a-GaZnO (Ga:Zn = 2:1), Zn atom (bonded to 4 O; 3.00 Å from the defect) at an O vacancy with one H 2.2 Å away (charge -1; as H on metal; the missing O was bonded to 2 Ga and 1 Zn; the metals nearest to the vacant site are Ga at 1.2 Å, Zn at 1.9 Å, Ga at 2.4 Å, Ga at 2.7 Å and Zn at 3.1 Å) / HSE06 on r2SCAN geometries (remark: such values missed their lab check; a learned potential made the glass; metals trap two of the electrons) / quadrupole coupling C_Q of ⁶⁷Zn: -17.4 MHz